Computed values

formula  space group  case  functional  density of states within about 0.4 eV of the Fermi level [states/eV per atom]  energy relative to the unstrained cell [meV/atom]  mean in-plane stress, positive in tension [GPa]
Al$_{3}$Hf$_{3}$C$_{5}$  P6$_{3}$/mmc  (10$\bar{1}$0) biaxial strain, ε = -1%  DFT (PBE)  0.083  3.411  -4.595